Simulation summary

At the DFT-r2SCAN level, GaAl$_{3}$NAs$_{3}$ (space group P3m1, trigonal) shows a formation energy of -0.5 eV/atom.
According to DFT-PBEsol, FeNi$_{2}$Te$_{4}$ (space group C2/m, monoclinic) ((100) biaxial strain, ε = -1%) has a lattice constant a of 12.30 Å, a lattice constant b of 3.831 Å, a lattice constant c of 6.526 Å, a density of 8.538 g/cm³, a mean distance to the nearest neighbour of 2.539 Å and a shortest distance from Ni to its first shell of neighbours of 2.533 Å.
At the DFT-PBEsol level, Rh4Co5 (space group I4/mmm) shows a formation energy of 0.1 eV/atom.
At the DFT-PBEsol level, Y2MnPt9 (space group I4/mmm) (on the lattice of Sc2MnPt9) shows a net magnetic moment of 0.3 μB/atom.